Calculated properties

Q: What does r2SCAN+U give for Cr1 O8 Ti2 V2 (P1)?
A: The average volume per atom is 10.4 Å^3/atom.

Q: What does a fit to the RPA's screening (on r2SCAN's bands) give for Ge1 Hg2 Se4 (P-42m)?
A: The inverse screening length μ is 1.19 Å⁻¹.

Task: estimate the HSE06 hybrid DFT result for Cs2 Sn2 Zn3 (I2_13).
Answer: magnetic moment 0.00 μB/atom

Q: What does r2SCAN meta-GGA give for Cu6Mn2S5 (Cc)?
A: The magnetic moment is 0.00 μB/atom.

Task: estimate the r2SCAN+rVV10 result for the (101) face of Cs1 Dy1 Sb2 Te5 (Pnma).
Answer: surface energy σ 0.37 J m-2

Task: estimate the vdW-DF-cx result for N1 S2 Ti2 (P-3m1).
Answer: calculated E_gap 0.00 eV

Q: What does r2SCAN meta-GGA give for Ba3Pd2S (Cmmm)?
A: The formation enthalpy is -1.15 eV atom⁻¹.

Task: estimate the r2SCAN meta-GGA result for Re4Ge2Si5 (P-4c2).
Answer: formation enthalpy -0.27 eV atom⁻¹

Q: What does r2SCAN+rVV10 give for RuAsSe (Pc)?
A: The magnetic moment is 0.00 μB/atom.

Q: What does r2SCAN meta-GGA give for the (0001) surface of GdTa3O6 (P6322)?
A: The E_vac − EF is 3.12 eV.

Task: estimate the HSE06 hybrid DFT result for Be1 Li1 N1 (P2_1/c).
Answer: calculated minimum direct band gap 4.02 eV

Q: What does r2SCAN meta-GGA give for Pd1 Pt1 S2 (I4_122) (temperature: 300)?
A: The r2SCAN BTE lattice thermal conductivity along c at 300 K is 37.18 W/(m K) and the r2SCAN isotope effect P = (κ_pure − κ_nat)/κ_nat on the lattice thermal conductivity at 300 K is 6.1 %.